DFT results

optB88-vdW//rev-vdW-DF2 gives the reaction CoCp(CO)2* → Co(CO)2* + (Cp)* on Co/Si-terminated CoSi(100) precovered with 2.6 N(CH3)2 per nm² (1.56 nm² cell) (remark: the same calculation in rev-vdW-DF2 missed its lab check on clean surfaces' barriers; no saddle, and the path may rise further) a maximum energy along the proposed reaction path, relative to the gas-phase reactant of -1.90 eV. r2SCAN+rVV10//rev-vdW-DF2 gives the reaction Cu(hfac)(vtms)* → Cu(vtms)* + hfac* on Al-terminated θ-CuAl2(001) precovered with 5.5 C2H5 per nm² (1.83 nm² cell, hfac: hexafluoroacetylacetonate, vtms: vinyltrimethylsilane, SiC5H12) (remark: the same calculation in rev-vdW-DF2 missed its lab check on clean surfaces' barriers; the surface itself rearranges; the layer rearranges into a higher form than its reference, and a lower one may exist; any barrier to entering the layer is left out; no saddle was found on the path) a maximum energy along the proposed reaction path, relative to the gas-phase reactant of -0.26 eV.